DFT results

[HSEsol] Ge2SbScTe5 (space group P3m1): calculated electronic band gap = 0.6 eV